1. Zn4Si in R-3m, no spin: r²SCAN density 6.61 g/cm³, cohesive energy 1.96 eV/atom, states at Fermi level 0.227 per eV per atom
2. Tl2PtI6 in P21/c, #14: r²SCAN+rVV10 bulk modulus 19 GPa
3. ZnSc8Ti9N18(0001) surface in R-3m, #166: r²SCAN surface energy 0.93 J/m²
4. Sm2MnN2 in I4/mmm, #139, double counting: fixed, bands: r2scan, kelvin: 600: r²SCAN+DMFT at 600 K with a fixed double counting resistivity's change with a tenth of the assumed scattering rate 30 %, paramagnet's power factor at 600 K by DMFT 0.0 μW/(cm K²), paramagnet's electronic thermal conductivity at 600 K by DMFT 8.0 W/(m K)
5. ScHfB4 in Pmma: r²SCAN net moment 0.00 μB per atom
6. CaPtO3 in R-3, #148: HSE calculated band gap 3.43 eV
7. Pr2ReC2 in Pnma, #62: r²SCAN (remark: 4f moments left out) net moment 0.00 μB per atom
8. LiCuSi in Pnma, #62: GGA-PBEsol density 3.97 g/cm³, energy above competing phases 60 meV/atom, states at Fermi level 0.23 per eV per atom